Simulation summary

AbA/BaB/CbC/BcB/CbC stacking of 5-layer WSe₂, sites labeled bottom to top, uppercase for anions and lowercase for cations; rev-vdW-DF2 (remark: not checked against measurements; sensitive to the choice of valence shells); interlayer binding energy (per interface) 22.95 meV/Å²